crystal	symmetry	case	theory	remark	e²qQ/h for ⁶⁹Ga [MHz]	Voronoi atomic spin population ρ [electrons]
wurtzite GaN	P6$_{3}$mc	vacancy–beryllium defect pair ($\mathrm{Vac_{N}}$–$\mathrm{Be_{Ga}}$), charge +1, spin 1/2, about C3v symmetry, nucleus: Ga with 4 N at 1.94 to 1.97 Å, 5.26 Å from the atom with the most spin, mean of 3 alike	PBEsol on HSE06 geometries	this charge is never the stable one	4.72	0.002